Computed values

silicon adatom on copper (100) / transition-state theory on r²SCAN+rVV10 (remark: this method missed its lab check on barriers; the prefactor is assumed, and may be tenfold off) / site-exchange rate per path with a top-layer atom, 25 °C: 61 s⁻¹ / site-exchange rate per path with a top-layer atom, 100 °C: 10000 s⁻¹ / site-exchange rate per path with a top-layer atom, 250 °C: 3.5e+06 s⁻¹ / site-exchange rate per path with a top-layer atom, 400 °C: 9e+07 s⁻¹